r2SCAN+rVV10 gives the band of the W-F stretch of F bonded to Mo and W (2 modes per cell) at the reacting site before the step WF5* → WF4* + F* (earlier: WF6 dissociates at its bond to F) on pristine Mo(110) (in-plane cell area of 1.1 nm²) a mean length of the stretching bonds of 1.977 Å and a Cartesian force constant between the bond's two atoms (along the bond) of 12.8 eV/Å².

r2SCAN on HSE06 geometries gives Sc incorporated on the Zr sublattice in monoclinic zirconium oxide (charge +1, spin 1, about C1 symmetry, nucleus: O with 3 Zr at 2.06 to 2.14 Å, 2.73 Å from the atom with the most spin) (remark: a lower, rearranged state exists) a quadrupole coupling eQVzz/h of ¹⁷O of 0.92 MHz and a net spin on the atom (in its Voronoi cell) of 0.053 electrons.

r2SCAN+rVV10 gives the etch step (*Ge)(*GeH)2GeH + Br(g) → (*Ge)(*GeH)2Ge• + HBr(g) (Br• taking H) on Ge(110) surface with each topmost Ge atom bonded to one H atom (simulation cell of 1.36 nm²) (remark: other bonds change too; the etchant has already bound at the start; the saddle covers only a later part of the step; the saddle may be that of another motion; without the halogen atom's spin-orbit coupling) a zero-point correction to the transition-state energy (relative to the separated reactants) of 0.00 eV.

hybrid DFT (HSE06) predicts that Au on Ga's site in luzonite Ga3AlAs4 [P-43m] (an ordered alloy) has a zero phonon line (electron capture at charge -1) of 0.86 eV, a relaxation energy (electron capture at charge -1) of 0.18 eV, a mean phonon energy (electron capture at charge -1) of 24 meV, a lower bound on the Huang Rhys factor (electron capture at charge -1) of 7.6, a classical barrier to nonradiative capture (electron capture at charge -1) of 0.66 eV and an emission peak if radiative (electron capture at charge -1) of 0.69 eV.

rev-vdW-DF2 predicts that an ordered monolayer of the amine C18H39N (R-NH2 → RNH2*, R = octadecyl) on bare Pd(111) (3.81 molecules per nm², 1 per cell) (remark: not checked against measurements; r2SCAN+rVV10's magnetism here may be an artefact) has a reaction energy per molecule (from the uncoated surface and the gas, negative if favourable) of -2.47 eV, a reaction energy per area (from the uncoated surface and the gas, negative if favourable) of -9.4 eV/nm² and a work function of the uncoated surface of 5.63 eV.

RPBE//rev-vdW-DF2 predicts that the dissociation of adsorbed CCHCHCHCHC into adsorbed CCHCHCCHC and H on the Al/Ru-terminated RuAl(110) surface has an activation barrier from the adsorbed reactant of 0.84 eV.

rev-vdW-DF2 predicts that the band of the antisymmetric C-H stretch of CH3 bonded to C (the lower in wavenumber of 2 such; 4 modes per cell) at the reacting site after the step Si-H* + Ir(acac)3 → Si-Ir(acac)2* + Hacac on Si(100)-(2×1), with one H on each dimer atom (1.2 nm² cell) (remark: the product may have lower forms) has a harmonic wavenumber (intensity-weighted mean) of 3002 cm-1.

DFT (r2SCAN) predicts that Nb incorporated on the Si sublattice in dipalladium silicide [P-62m] (energetically preferred site among the inequivalent ones) (remark: not checked against measurements) has a solution energy (against bulk Nb and bulk Si) of 1.99 eV.

ωB97M-V/C-PCM//B3LYP-D4 gives the breaking of the Si-O bond in a cluster model of SiO2, Si(OH)2F-OSi(OH)3, on reaction with HF in the aqueous phase (1 extra explicit H2O, 1 M etchant, associative mechanism) (remark: this method missed its lab check) a Gibbs energy barrier at 25 °C (largest rise from the reactants or any minimum reached first) of 61.1 kJ/mol and a log10 of the Eyring rate per bond in s⁻¹ (25 °C, 1 mol/L of etchant) of 2.1.

binary-encounter-Bethe (BEB) theory on G0W0 levels//ωB97X-D3(BJ) predicts that gaseous WI6 (name: tungsten hexaiodide) (remark: not checked against measurements) has a peak total electron-impact ionization cross section of 41.5 Å² and an electron energy at the peak of the ionization cross section of 51 eV.

PBEsol on HSE06 geometries gives Be on C's site next to Sn on C's site in C [Fd-3m] (charge -1, spin 1/2, about C3v symmetry, nucleus: C with 4 C at 1.52 to 1.54 Å, 3.51 Å from the atom with the most spin, mean of 3 alike) an isotropic ¹³C hyperfine coupling a of 37.7 MHz, an axial ¹³C hyperfine coupling b (A∥ = a + 2b) of 2.35 MHz and a net spin on the atom (in its Voronoi cell) of 0.024 electrons.

r2SCAN+rVV10 gives 2H-MoSe2:Zr (P63/mmc, [Zr] = 6.7×10²⁰ cm⁻³, 4.17% of Mo sites) (bulk layered solid, neutral supercell doping, frozen undoped r2SCAN+rVV10 lattice, site point group -6m2) (remark: not checked against measurements) a mean nearest-neighbor distance of Zr of 2.632 Å, a displacement of Zr from the lattice site of 0.00 Å and a mean nearest-neighbor distance of the replaced atom in the undoped host of 2.530 Å.